Calculated properties

periclase (MgO), magnesium vacancy defect adjacent to a fluorine-for-oxygen substitution (Vac_Mg–F_O), charge +1, spin 1, about Cs symmetry, nucleus: Mg with 6 O at 2.00 to 2.24 Å, 4.8 Å from the atom with the most spin by DD-PBE0 on HSE06 geometries (remark: HSE06, which gave the structure, may spread the hole too far; the isotropic part lacks core polarization) -> ²⁵Mg Fermi contact term a_iso 2.77 MHz, anisotropic ²⁵Mg hyperfine coupling constant b (A∥ = a + 2b) -0.44 MHz